Calculated properties

Compound, Space group, System, Theory, Remark, Result, measured
MgIrGe, P4/nmm, "Cu substituting for Ir, 1 in 8", HSE06, -, mean density of states in a window of roughly ±0.4 eV centred on EF 0.335 states/eV per atom, -
HfTiTe3, P21/m, -, PBEsol, -, formation energy -0.77 eV atom⁻¹, -
TaNb5As2P4, "P1, #1", -, r2SCAN, -, length of lattice vector a 3.373 Å; unit-cell parameter b 3.376 Å; c-axis lattice parameter 17.52 Å, -
stannite Cu2CdSnS4, I-42m, -, LDA, -, calculated largest energy gap near the Fermi level 0.447 eV; calculated energy gap between occupied and unoccupied states 0.076 eV, band gap 1.41 eV
β1-potassium hexafluorouranate(IV), -, "(10-10) slab, 11.3 Å film", HSE06, -, largest atomic spin magnetic moment 1.679 μB, -
InAl4P2As3, "Imm2, #44", "(100) slab, 8.0 Å film", r2SCAN, -, calculated bandgap 1.29 eV, -
FeIr2Pt, "I-4m2, #119", "manganese incorporated on the iron sublattice (Mn_Fe), 1 in 8", r2SCAN, -, mean density of states in a window of roughly ±0.4 eV centred on EF 0.768 states/eV per atom; spin polarization P close to the Fermi level -2.69 %; net spin magnetization integrated over the cell 29.41 μB; largest atomic spin magnetic moment 3.824 μB, -
CdHg4SeS4, P1, -, PET-OMAD-S (machine-learned potential), -, aggregate shear-wave velocity VS 1.414 km/s; θD^el 160.8 K, -
Ti3Ru3Ni2Al2, "Amm2, #38", -, PBEsol, -, mean density of states in a window of roughly ±0.2 eV centred on EF 0.667 states/eV per atom; G_VRH 93.46 GPa; VRH-averaged elastic modulus E 243.7 GPa; isotropic Poisson ratio (VRH) 0.304; aggregate compressional wave velocity VP 6.557 km/s; aggregate shear-wave velocity VS 3.481 km/s, -
Zn4SSe3, Cm, "(010) surface, 9.8 Å film", r2SCAN, -, electron affinity χ 3.56 eV, -
Y3N2, "R-3m, #166", -, HSE03, -, calculated bandgap 0.00 eV, -
PtAg3Zn4, -, "(110)-oriented film, about 8 Å thick, with Cu for the outermost Ag", PBEsol, -, work function φ 4.60 eV, -
La5InAl4, P4/mmm, "Pb substituting for Al (site 2 of 2), 1 in 16", r2SCAN+SOC, doubtful: it includes the strain energy of another functional's geometry, substitutional energy -0.54 eV, -
LaYMg6, "P4/mmm, #123", -, HSE12, -, mean density of states in a window of roughly ±0.4 eV centred on EF 0.380 states/eV per atom; G_VRH 27.97 GPa; VRH-averaged elastic modulus E 68.10 GPa; stiffness matrix element C11 87.01 GPa; stiffness matrix element C12 3.12 GPa; stiffness matrix element C13 30.70 GPa, -
MgCu2, "P63/mmc, #194", "(10-10) slab, 4.3 Å film", PBEsol, doubtful, work function φ 3.79 eV, -
ZrSSe, "P2/m, #10", "two-dimensional (2D) nanosheet, 4 layers", HSE06+D3, -, calculated lowest direct bandgap 1.373 eV, -
vanadyl molybdate, "P4/n, #85", "sodium incorporated on the molybdenum sublattice (Na_Mo), 1 in 4", PBEsol, -, length of lattice vector a 6.775 Å; c-axis lattice parameter 4.026 Å; mean distance between the dopant and its 4 nearest neighbours 2.172 Å; change in average atomic volume -3.724 %, -
NbSn2S6, "C2/m, #12", "two-dimensional (2D) nanosheet, 2 layers", LDA, -, calculated bandgap 0.00 eV, -
BaCdOSe, "P63mc, #186", "copper incorporated on the cadmium sublattice (Cu_Cd), 1 in 8", r2SCAN, -, length of lattice vector a 4.284 Å; c-axis lattice parameter 12.61 Å; mean shortest interatomic distance from the doping site 1.865 Å; change in average atomic volume -1.554 %, -
Ta3Ti3WCo5, "Imm2, #44", -, r2SCAN, doubtful: it includes the strain energy of another functional's geometry, "E_mix (ref. Ti6WCo5 and Ta6WCo5, both Immm) 10.51 meV/atom", -
Sc6BiSe3, "P21/m, #11", -, PBEsol, -, minimum optical phonon frequency ω_min at the Γ point (imaginary modes negative) 45.53 cm-1, -
CuIn, "I4/m, #87", "(100) slab, 9.4 Å film", HISS, -, work function φ 4.17 eV, -
Heusler ScPt2In, -, "(110) slab, 6.9 Å film", BLYP, doubtful, mean density of states in a window of roughly ±0.2 eV centred on EF 0.587 states/eV per atom, -
MgHgZn2Se3S, Cm, -, r2SCAN, -, cell volume per atom 24.3 Å^3/atom, -
Ag3BrI2, "Cm, #8", "neutral bromine-site vacancy (V_Br), 30-atom cell, from the pure elements", mBEEF, doubtful: it includes the strain energy of another functional's geometry, defect formation energy 2.71 eV, -
InSn, Pmmn, -, r2SCAN, -, cell volume per atom 26.9 Å^3/atom, -
Sc3Cu, "Immm, #71", "(010) slab, 9.5 Å film", HISS, -, work function φ 3.28 eV, -
YSc3Al2N6, "Pm, #6", -, HSE06, doubtful: it includes the strain energy of another functional's geometry, "E_mix (ref. YSc5N6 and YAl5N6, both P2/m) 84.77 meV/atom", -
ScAuCuGa, F-43m, "(110) surface, 8.9 Å film", EV93, -, calculated bandgap 0.00 eV, -
Nb2Co3Zn2, "R-3m, #166", -, SOGGA, -, total magnetic moment per atom 0.11 Bohr magnetons per atom, -
BaSr3S4, "Cmmm, #65", "selenium incorporated on the sulfur sublattice (Se_S) (next to 2 Ba and 4 Sr), 1 in 16", HSE06, -, calculated largest energy gap near the Fermi level 3.288 eV; calculated energy gap between occupied and unoccupied states 3.288 eV, -
CoCu7, "P21/m, #11", "(010) slab, 6.2 Å film", HSEsol, doubtful: it includes the strain energy of another functional's geometry, surface formation energy 1.77 J m⁻², -